According to ωB97M-V//ωB97X-D3(BJ), electron-impact polar dissociation of Pt(OAc) gas to OAc⁻ + Pt⁺ (remark: not checked against measurements; includes a large, rough spin-orbit shift) has a thermochemical threshold E_th(0 K) of 8.50 eV.
According to ωB97M-V//ωB97X-D3(BJ), the breakup of free Fe(PF₃)₂⁺ into the PF₃⁺ fragment ion and its neutral partner Fe(PF₃) (remark: not checked against measurements; a ground state's spin is unsure) has a 0 K dissociation energy of 6.34 eV.